Computed values

* CoNiSi₄ (P4/mmm): HSE06, intrinsic part, bands filled at 300 K spin Hall conductivity σ_SH from the HSE06 hybrid functional 72 ħ/e S/cm, HSE06 spin Hall conductivity with spin polarization parallel to the spin current 19 ħ/e S/cm